formula & case & functional & remark & result \\
\hline
amorphous HfO$_{2}$ with 6.7 OH per 100 Å² of surface & reaction O-H* + HfCp(OMe)3 → O-Hf(OMe)3* + CpH (HfCp(OMe)3 = (cyclopentadienyl)trimethoxohafnium) at a full inhibitor layer of butanethiol (bound by BuSH + OH* → C4H9S* + H2O; 3.3 per nm²), simulation cell cross-section 1.19 nm² & r2SCAN+rVV10 & not checked against measurements; one patch of a glass that a learned potential made & E$_{TS}$ relative to the separated reactants 0.72 eV; reaction barrier from the adsorbed state 1.47 eV; ΔE$_{TS}$, inhibited minus uninhibited surface, each at its best site 2.38 eV; adsorbed-product state energy with respect to the isolated reactants 0.19 eV; ΔE, separated reactants → separated products 0.72 eV \\
W (110), bare & reaction [C8H17S]* + Hf(NMe2)4 → NMe2* + [C8H17S]Hf(NMe2)3 (Hf(NMe2)4 = tetrakis(dimethylamido)hafnium) at a full inhibitor layer of 1-octanethiol (bound by OctSH → C8H17S* + ½ H2; 6.1 per nm²), less one molecule per cell,, simulation cell cross-section 1.48 nm² & rev-vdW-DF2//r2SCAN+rVV10 & not checked against measurements; an inhibitor lifts off the surface, over an unknown barrier; from a constrained structure, not a true saddle & E$_{TS}$ relative to the separated reactants 6.20 eV; reaction barrier from the adsorbed state 6.72 eV \\